Simulation summary

ZnCu$_2$Au (space group I$\bar{4}$m2) | PET-OMat-S (machine-learned potential) | arithmetic mean of the Voigt and Reuss shear moduli 28.47 GPa | aggregate Young's modulus Y (VRH) 79.38 GPa | single-crystal elastic constant C11 142.4 GPa | single-crystal elastic constant C12 120.1 GPa | single-crystal elastic constant C13 112.2 GPa | single-crystal elastic constant C33 152.6 GPa